Computed values

According to HSE06+D3(BJ), a freestanding sheet of ordered W0.2Mo0.8S2 (Cm) (2 layers) (remark: doubtful) has an electron affinity of 4.22 eV.
At the DFT-LDA level, the (100) face of CaCo2As2 (P4/nmm) (4.0 Å film) shows a density of states N(E) averaged over approximately E_F ± 0.2 eV of 0.989 states/eV per atom, a spin polarization near the Fermi level of -28.53 % and a largest atomic spin magnetic moment of 0.900 μ_B.
According to PET-OMat-S (machine-learned potential), HfNiAl5 (P4/mmm) has a V/N of 16.2 Å³/atom.
According to HSE03, Zn on the Ga site (site 4 of 6) in Ga6N3P2As (Pm) (1 in 12) has a density of states N(E) averaged over approximately E_F ± 0.4 eV of 0.063 states/eV per atom.